At the r2SCAN level, the recoil ejection of HfF from the surface of amorphous HfO$_{2}$ surface with 6.7 nm⁻² OH, modified by OH→F replacement at 6.7 nm⁻² (kick away from the surface along its normal, on HfF as a whole, 2 Hf-O and 3 Hf-F anchoring bonds, Hf 1.90 Å below the topmost atom, 1.19 nm² cell, 0 K) (remark: not checked against measurements; a learned potential made the glass) shows an energy cost of removing a neutral HfF group with both fragment and surface held rigid of 20.04 eV.
According to RPBE on r2SCAN geometries, the recoil ejection of Si from the surface of Si(111), with one OH on each top Si atom (kick along the outward normal to the Si atom, which has 4 Si-Si bonds to the surface and lies 2.92 Å below the highest atom, 1.15 nm² cell at 0 K) (remark: the same calculation in r2SCAN missed its lab check on differences between elements' cohesive energies) has a frozen-geometry removal energy E$_{rem}$ of neutral Si of 8.09 eV.